Calculations on Be substituting for Ga complexed with a Ga-on-Sb antisite defect in cubic gallium antimonide (charge state -1, C_3v symmetry) with HSE06 at r²SCAN's lattice yield an average distance between the defect Be and its 3 neighbouring Sb atoms in a supercell of 64 lattice sites sampled at a single k-point of 2.411 Å.